Simulation summary

Crystal  Symmetry  Theory  Result  expt.
Ag2Sc3AsTe4  R-3m  r2SCAN+rVV10  D<sub>calc</sub> 5.84 g/cm3; E<sub>hull</sub> (compound itself excluded from the hull) 54 meV/atom; cohesive energy (E<sub>coh</sub>) 4.22 eV atom⁻¹; N(E<sub>F</sub>) 0.13 per eV per atom  -
tetragonal ScAu<sub>4</sub>  I4/m  r2SCAN  D<sub>calc</sub> 15.62 g/cm3; E<sub>hull</sub> (compound itself excluded from the hull) -37 meV/atom; cohesive energy (E<sub>coh</sub>) 4.13 eV atom⁻¹; N(E<sub>F</sub>) 0.29 per eV per atom  -
CuBe2GaTe4  I-4  r2SCAN+rVV10  D<sub>calc</sub> 5.58 g/cm3; E<sub>hull</sub> (compound itself excluded from the hull) 13 meV/atom; cohesive energy (E<sub>coh</sub>) 3.48 eV atom⁻¹  -
trigonal MgBeSiC<sub>2</sub>  P3m1  r2SCAN  D<sub>calc</sub> 2.99 g/cm3; cohesive energy (E<sub>coh</sub>) 5.23 eV atom⁻¹  -
orthorhombic MnF<sub>2</sub>  Pnma  r2SCAN+U  D<sub>calc</sub> 4.35 g/cm3; E<sub>hull</sub> (compound itself excluded from the hull) 14 meV/atom  MnF2 (P42/mnm): density 3.98 g/cm³ (given as specific gravity)
tetragonal Mg<sub>2</sub>AgIn  P4/mmm  r2SCAN  D<sub>calc</sub> 5.54 g/cm3; E<sub>hull</sub> (compound itself excluded from the hull) 16 meV/atom; cohesive energy (E<sub>coh</sub>) 2.33 eV atom⁻¹; N(E<sub>F</sub>) 0.31 per eV per atom  -
tetragonal Cu<sub>4</sub>Zn<sub>3</sub>As<sub>2</sub>  I4/mmm  r2SCAN+D4  D<sub>calc</sub> 7.89 g/cm3; E<sub>hull</sub> (compound itself excluded from the hull) 151 meV/atom; N(E<sub>F</sub>) 0.26 per eV per atom  -
orthorhombic SnIF  Pmn2<sub>1</sub>  r2SCAN  D<sub>calc</sub> 5.12 g/cm3; cohesive energy (E<sub>coh</sub>) 3.23 eV atom⁻¹  -
monoclinic MoReSi<sub>2</sub>  P2<sub>1</sub>  r2SCAN  D<sub>calc</sub> 10.11 g/cm3; E<sub>hull</sub> (compound itself excluded from the hull) 81 meV/atom; cohesive energy (E<sub>coh</sub>) 5.90 eV atom⁻¹; N(E<sub>F</sub>) 0.59 per eV per atom  -
tetragonal Fe<sub>5</sub>AlSi<sub>4</sub>  P4/mmm  r2SCAN  D<sub>calc</sub> 6.71 g/cm3; E<sub>hull</sub> (compound itself excluded from the hull) 18 meV/atom; cohesive energy (E<sub>coh</sub>) 4.84 eV atom⁻¹; N(E<sub>F</sub>) 0.19 per eV per atom  -
orthorhombic ordered In<sub>0.4</sub>Al<sub>0.6</sub>Sb  C222<sub>1</sub>  r2SCAN+rVV10  D<sub>calc</sub> 4.89 g/cm3; E<sub>hull</sub> (compound itself excluded from the hull) 2 meV/atom; cohesive energy (E<sub>coh</sub>) 3.27 eV atom⁻¹  -
monoclinic SiTeSe  P2<sub>1</sub>/c  optB86b-vdW  D<sub>calc</sub> 4.30 g/cm3; E<sub>hull</sub> (compound itself excluded from the hull) 22 meV/atom  -
trigonal In<sub>2</sub>S<sub>3</sub>  P3<sub>1</sub>12  r2SCAN  D<sub>calc</sub> 4.67 g/cm3; E<sub>hull</sub> (compound itself excluded from the hull) 34 meV/atom; cohesive energy (E<sub>coh</sub>) 3.47 eV atom⁻¹  In2S3 (I41/amd): cohesive energy 3.45 eV per atom (heats of formation); In2S3 (β, I41/amd): density 4.613 g/cm³ (single crystal)
triclinic NaLiV<sub>2</sub>Mo<sub>2</sub>O<sub>12</sub>  P-1  r2SCAN+rVV10  D<sub>calc</sub> 3.98 g/cm3; E<sub>hull</sub> (compound itself excluded from the hull) -6 meV/atom; cohesive energy (E<sub>coh</sub>) 5.63 eV atom⁻¹  -
rhombohedral La<sub>3</sub>Mg<sub>2</sub>P<sub>2</sub>S<sub>2</sub>  R-3m  r2SCAN+rVV10  D<sub>calc</sub> 4.64 g/cm3; E<sub>hull</sub> (compound itself excluded from the hull) 36 meV/atom; cohesive energy (E<sub>coh</sub>) 5.02 eV atom⁻¹; N(E<sub>F</sub>) 0.43 per eV per atom  -
tetragonal GaMoO<sub>4</sub>  I4<sub>1</sub>md  r2SCAN+U  D<sub>calc</sub> 5.99 g/cm3; E<sub>hull</sub> (compound itself excluded from the hull) 20 meV/atom  -
Ca7Si16O39  R3  PBEsol  D<sub>calc</sub> 2.32 g/cm3; E<sub>hull</sub> (compound itself excluded from the hull) 51 meV/atom  -
orthorhombic TaNb<sub>5</sub>InSb  Cmmm  r2SCAN  D<sub>calc</sub> 9.86 g/cm3; E<sub>hull</sub> (compound itself excluded from the hull) 40 meV/atom; cohesive energy (E<sub>coh</sub>) 5.81 eV atom⁻¹; N(E<sub>F</sub>) 1.28 per eV per atom  -
Li2Cu4GeSi  P4/mmm  r2SCAN  D<sub>calc</sub> 6.38 g/cm3; E<sub>hull</sub> (compound itself excluded from the hull) 23 meV/atom; cohesive energy (E<sub>coh</sub>) 3.60 eV atom⁻¹; N(E<sub>F</sub>) 0.22 per eV per atom  -
orthorhombic TiTeSe<sub>2</sub>O<sub>8</sub>  Ibca  r2SCAN+rVV10  D<sub>calc</sub> 4.79 g/cm3; E<sub>hull</sub> (compound itself excluded from the hull) 53 meV/atom; cohesive energy (E<sub>coh</sub>) 4.45 eV atom⁻¹  -
orthorhombic LiMgGa  Pnma  r2SCAN  D<sub>calc</sub> 3.20 g/cm3; E<sub>hull</sub> (compound itself excluded from the hull) 33 meV/atom; cohesive energy (E<sub>coh</sub>) 2.27 eV atom⁻¹; N(E<sub>F</sub>) 0.21 per eV per atom  -
TlPb6MnFeSi6O21  R-3  r2SCAN  D<sub>calc</sub> 6.61 g/cm3; E<sub>hull</sub> (compound itself excluded from the hull) 47 meV/atom; cohesive energy (E<sub>coh</sub>) 5.38 eV atom⁻¹  -
tetragonal Ca<sub>4</sub>TlPb<sub>3</sub>  P4/mmm  r2SCAN  D<sub>calc</sub> 6.89 g/cm3; E<sub>hull</sub> (compound itself excluded from the hull) 16 meV/atom; cohesive energy (E<sub>coh</sub>) 2.97 eV atom⁻¹; N(E<sub>F</sub>) 0.41 per eV per atom  -
monoclinic Bi<sub>5</sub>In<sub>2</sub>O<sub>12</sub>  C2/m  r2SCAN  D<sub>calc</sub> 8.85 g/cm3; E<sub>hull</sub> (compound itself excluded from the hull) 83 meV/atom; cohesive energy (E<sub>coh</sub>) 3.89 eV atom⁻¹; N(E<sub>F</sub>) 0.32 per eV per atom  -
tetragonal Mo<sub>2</sub>Tc  I4/mmm  r2SCAN+rVV10  D<sub>calc</sub> 10.59 g/cm3; E<sub>hull</sub> (compound itself excluded from the hull) 50 meV/atom; cohesive energy (E<sub>coh</sub>) 6.14 eV atom⁻¹; N(E<sub>F</sub>) 0.85 per eV per atom  -
tetragonal Li<sub>3</sub>Mg<sub>2</sub>Pt<sub>3</sub>CdBi<sub>3</sub>  I-4m2  r2SCAN  D<sub>calc</sub> 10.33 g/cm3; E<sub>hull</sub> (compound itself excluded from the hull) 159 meV/atom; cohesive energy (E<sub>coh</sub>) 3.20 eV atom⁻¹; N(E<sub>F</sub>) 0.229 per eV per atom  -
hexagonal La<sub>3</sub>BeTiTe<sub>3</sub>S<sub>4</sub>  P6<sub>3</sub>  r2SCAN  D<sub>calc</sub> 5.26 g/cm3; E<sub>hull</sub> (compound itself excluded from the hull) 101 meV/atom; cohesive energy (E<sub>coh</sub>) 5.01 eV atom⁻¹  -
Nb3MoC4  Cmmm  r2SCAN  D<sub>calc</sub> 7.96 g/cm3; E<sub>hull</sub> (compound itself excluded from the hull) 80 meV/atom; cohesive energy (E<sub>coh</sub>) 7.37 eV atom⁻¹; N(E<sub>F</sub>) 0.35 per eV per atom  -
orthorhombic AgBiS<sub>2</sub>  Pnma  r2SCAN  D<sub>calc</sub> 6.26 g/cm3; E<sub>hull</sub> (compound itself excluded from the hull) 21 meV/atom; cohesive energy (E<sub>coh</sub>) 3.06 eV atom⁻¹  AgBiS2 (matildite, P-3m1): density 6.9 g/cm³ (measured density)
BaMgPd2O6  P-31m  r2SCAN  D<sub>calc</sub> 5.35 g/cm3; E<sub>hull</sub> (compound itself excluded from the hull) 17 meV/atom; cohesive energy (E<sub>coh</sub>) 4.47 eV atom⁻¹  -
rhombohedral Mg<sub>2</sub>InB<sub>2</sub>  R-3m  r2SCAN+rVV10  D<sub>calc</sub> 4.28 g/cm3; E<sub>hull</sub> (compound itself excluded from the hull) 32 meV/atom; cohesive energy (E<sub>coh</sub>) 3.91 eV atom⁻¹; N(E<sub>F</sub>) 0.23 per eV per atom  -
tetragonal Li<sub>2</sub>Ti<sub>2</sub>CoIrSi<sub>2</sub>  I-42d  r2SCAN  D<sub>calc</sub> 6.97 g/cm3; E<sub>hull</sub> (compound itself excluded from the hull) 7 meV/atom; cohesive energy (E<sub>coh</sub>) 4.96 eV atom⁻¹  -